Calculated properties

Within rev-vdW-DF2, SiCl<sub>2</sub>N(CH<sub>3</sub>)<sub>2</sub>* → N(CH<sub>3</sub>)<sub>2</sub>* + SiCl<sub>2</sub>* on Co/Si-terminated CoSi(100) is found to have a N-Si distance in the transition state (breaking bond) of 2.83 Å, a magnitude of the transition state's imaginary frequency (rigid slab) of 228 cm-1, a net Bader charge on the adsorbate in the transition state of -0.56 e and a zero-point correction to the forward barrier of -0.05 eV.